Computed values

gaseous Co(CO)⁻, anion of: carbonylcobalt
functional: ωB97M-V//ωB97X-D3(BJ)
remark: spin-contaminated
ground-state spin multiplicity (2S + 1): 3

surface reaction CH₃NH₂_ads → CH₃_ads + NH₂_ads over Ni(111)
functional: rev-vdW-DF2
stretched C-N bond length in the TS geometry (bond breaking): 1.92 angstrom
abs(ν_imag) at the TS, rigid slab: 548 cm^-1
Bader charge on the adsorbate in the transition state (net): -0.07 e
zero-point energy contribution to the forward activation barrier: -0.14 eV